PBEsol gives monoclinic ordered Mg$_{0.25}$Cd$_{0.75}$S$_{0.25}$Se$_{0.75}$(010) in Cm, #8 (4.2 Å thick layer) an electron affinity of 3.67 eV.

HISS+SOC predicts that the (010) surface of HgZn4S2Te3 in Cm (4.1 Å film) has a computed band gap E$_g$ of 3.35 eV.